## C10H12ClN3O3S (Cc)
r2SCAN+rVV10 results
H–Cl nearest-neighbor distance: 2.04 Å

## TbPm2Tl3Te6 (C2/m)
r2SCAN+rVV10 results
Tb–Te nearest-neighbor distance: 3.10 Å
Pm–Te nearest-neighbor distance: 3.15 Å
Tl–Te nearest-neighbor distance: 3.42 Å

## Os2HoSi2 (I4/mmm)
DFT-r2SCAN results
Os–Si nearest-neighbor distance: 2.38 Å
Ho–Os nearest-neighbor distance: 3.17 Å

## MnFr2Br6 (Fm-3m)
r2SCAN+U+rVV10 results
Mn–Br nearest-neighbor distance: 2.49 Å
Fr–Br nearest-neighbor distance: 3.79 Å

## TlK3Cs2Br6 (C2/m)
r2SCAN+rVV10 results
K–Br nearest-neighbor distance: 3.24 Å
Tl–Br nearest-neighbor distance: 3.40 Å
Cs–Br nearest-neighbor distance: 3.50 Å

## Al11PdMg17 (Cm)
DFT-r2SCAN results
Pd–Al nearest-neighbor distance: 2.55 Å
shortest Al–Al distance: 2.65 Å
Mg–Pd nearest-neighbor distance: 2.79 Å
Mg–Al nearest-neighbor distance: 2.87 Å
shortest Mg–Mg distance: 2.97 Å

## C12H16GaNO5W (P-1)
r2SCAN+rVV10 results
H–C nearest-neighbor distance: 1.09 Å
C–O nearest-neighbor distance: 1.15 Å
N–C nearest-neighbor distance: 1.49 Å
H–Ga nearest-neighbor distance: 1.55 Å
H–W nearest-neighbor distance: 1.84 Å

## LaMg2InGa (I4mm)
DFT-r2SCAN results
In–Ga nearest-neighbor distance: 2.63 Å
Mg–Ga nearest-neighbor distance: 2.78 Å
La–Ga nearest-neighbor distance: 3.41 Å

## Rh6ScGeP3 (P-6)
DFT-r2SCAN results
Rh–P nearest-neighbor distance: 2.23 Å
Rh–Ge nearest-neighbor distance: 2.52 Å
Sc–P nearest-neighbor distance: 2.89 Å

## Al2IrCo3Mn2 (P-4m2)
DFT-r2SCAN results
Mn–Co nearest-neighbor distance: 2.46 Å
Co–Al nearest-neighbor distance: 2.47 Å
Ir–Al nearest-neighbor distance: 2.53 Å

## RhLa2CaBa (P4/mmm)
DFT-r2SCAN results
La–Rh nearest-neighbor distance: 2.82 Å
Ca–Rh nearest-neighbor distance: 3.04 Å
Ba–Ca nearest-neighbor distance: 3.98 Å

## CsRbSe2H2 (Pm)
r2SCAN+rVV10 results
H–Se nearest-neighbor distance: 1.47 Å
Cs–Se nearest-neighbor distance: 3.60 Å
Rb–Se nearest-neighbor distance: 3.61 Å